Simulation summary

Q: What does HSE06 hybrid DFT give for MgRuTeO6 in P42nm?
A: The calculated least direct gap is 2.50 eV.